delafossite CuFeO2 (R-3m), Mn substituting for Fe, 1 in 7 by DFT-PBEsol (remark: doubtful: it relaxed to a cell whose proportions differ from the given one's by over 8%) -> DOS near EF (about ±0.4 eV) 0.542 states/eV per atom, spin polarization near the Fermi level -84.76 %, total magnetic moment per cell 8.019 μB, highest spin moment of any atom 2.310 μB
TiMoCo₆ (P4/mmm), neutral missing Ti atom, 32-atom cell by DFT-r2SCAN -> DOS near EF (about ±0.4 eV) 0.766 states/eV per atom, spin polarization near the Fermi level -60.48 %, total magnetic moment per cell 18.5 μB, highest spin moment of any atom 1.537 μB
Pd₃Sn₂S₂ (I2₁3) by DFT (LDA) -> DOS near EF (about ±0.4 eV) 0.343 states/eV per atom
LiYMo3O8 (P3m1), N substituting for O (next to 1 Li), 1 in 24 by DFT-PBEsol -> DOS near EF (about ±0.4 eV) 0.229 states/eV per atom
VCr₅Pd₂ (P-4m2) by rev-vdW-DF2 (remark: doubtful: this method may have relaxed the cell to another structure than the given one) -> DOS near EF (about ±0.4 eV) 1.270 states/eV per atom, mixing enthalpy with respect to Pm-3n V₃Pd and Pm-3n Cr₃Pd -4.065 meV atom⁻¹
BaPt₂P (I4₁/amd), neutral missing Ba atom, 32-atom cell by optPBE-vdW -> DOS near EF (about ±0.4 eV) 0.442 states/eV per atom
V4GaGe (P4/mmm), Sn substituting for Ge, 1 in 4 by DFT-HSE06 -> DOS near EF (about ±0.4 eV) 0.410 states/eV per atom
Y₂Pd₄Ga₃Ge (P-4m2), neutral missing Pd atom (site 2 of 3), 30-atom cell by DFT-HSE06 -> DOS near EF (about ±0.4 eV) 0.394 states/eV per atom
Ni₆AgIn₄Bi (Imm2) by vdW-DF3-opt1 -> DOS near EF (about ±0.4 eV) 0.555 states/eV per atom
AgAl (P3m1) by DFT-HSE06 -> DOS near EF (about ±0.4 eV) 0.265 states/eV per atom
ZrNbV₄ (F-43m), Ti atom occupying a Zr lattice site, 1 in 4 by DFT-PBEsol -> DOS near EF (about ±0.4 eV) 1.494 states/eV per atom
SmTl₉Te₆ (I4/m), Sb atom occupying a Te lattice site (10-fold site), 16.7% Sb by mBEEF -> DOS near EF (about ±0.4 eV) 0.574 states/eV per atom, spin polarization near the Fermi level 36.48 %, total magnetic moment per cell 5.415 μB, highest spin moment of any atom 5.487 μB
Ta₅Si₃ (pentatantalum trisilicide) (Fmmm), Zn atom occupying a Si lattice site (9-fold site), 1 in 12 by DFT-HSE06 -> DOS near EF (about ±0.4 eV) 0.239 states/eV per atom
ScHf₃Al₈ (P3m1) by DFT-r2SCAN -> DOS near EF (about ±0.4 eV) 0.381 states/eV per atom
Pt₆AgSn (P4/mmm), neutral missing Pt atom (next to 4 Ag and 8 Pt), 32-atom cell by N12 -> DOS near EF (about ±0.4 eV) 0.847 states/eV per atom
Pt₄GaSn (P4/mmm), neutral Pt on the Ga site, 24-atom cell by HSE03 -> DOS near EF (about ±0.4 eV) 0.406 states/eV per atom
Fe7Ir (P4/mmm) by DFT-PBEsol -> DOS near EF (about ±0.4 eV) 0.889 states/eV per atom, spin polarization near the Fermi level 19.64 %, highest spin moment of any atom 2.520 μB
Nb5Ge2Sb (Fmmm), As substituting for Sb, 1 in 4 by DFT-HSE06 -> DOS near EF (about ±0.4 eV) 0.440 states/eV per atom
YNi₁₁Si (C2/m) by DFT-PBEsol -> DOS near EF (about ±0.4 eV) 1.540 states/eV per atom, spin polarization near the Fermi level -13.42 %, highest spin moment of any atom 0.186 μB
PtPd8As2 (P-1), neutral As-on-Pd antisite (next to 3 As, 8 Pd and 1 Pt), 33-atom cell by DFT-PBEsol -> DOS near EF (about ±0.4 eV) 0.641 states/eV per atom
V3Mn2Co (P4/mmm) by DFT-PBEsol -> DOS near EF (about ±0.4 eV) 0.811 states/eV per atom, spin polarization near the Fermi level 25.93 %, highest spin moment of any atom 1.102 μB
Au₅Sb₃ (Pmm2) by DFT-r2SCAN (remark: doubtful) -> DOS near EF (about ±0.4 eV) 0.318 states/eV per atom
Y₁₀Sn₃As₃ (P-62m) by SOGGA11 -> DOS near EF (about ±0.4 eV) 0.725 states/eV per atom
infinite-layer SrCuO2 (P4/mmm) by HSE12s -> DOS near EF (about ±0.4 eV) 0.142 states/eV per atom
Sr2MgAu3Al4 (C222) by r2SCAN+SOC -> DOS near EF (about ±0.4 eV) 0.462 states/eV per atom
ordered CaGa₀.₅Al₀.₅ (Cmcm) by AM05 -> DOS near EF (about ±0.4 eV) 0.618 states/eV per atom
Mg₄In₃ (P6₃/m) by DFT-HSE06 -> DOS near EF (about ±0.4 eV) 0.359 states/eV per atom
MgGa (P-6m2), Si atom occupying a Ga lattice site, 1 in 18 by DFT-r2SCAN (remark: doubtful) -> DOS near EF (about ±0.4 eV) 0.320 states/eV per atom
Ti₂Ta₂Ru₃Cu (R3m), neutral missing Ti atom (next to 3 Cu and 5 Ru), 32-atom cell by EV93 -> DOS near EF (about ±0.4 eV) 0.530 states/eV per atom
Ge₅Si₂C (Pm), Al atom occupying a Ge lattice site (site 4 of 5), 2.5% Al by r2SCAN+D3(BJ)-ATM -> DOS near EF (about ±0.4 eV) 0.112 states/eV per atom
Rb2PdPtO4 (Pm), neutral Pt vacancy, 32-atom cell by DFT-r2SCAN (remark: doubtful: the average over energy may be far from the value at the Fermi level itself, and can even change the other way) -> DOS near EF (about ±0.4 eV) 0.728 states/eV per atom
ordered In₁.₅Ga₁.₅S₄ (Imm2), neutral missing In atom (6-fold site), 28-atom cell by PBEsol+D3(BJ) -> DOS near EF (about ±0.4 eV) 0.117 states/eV per atom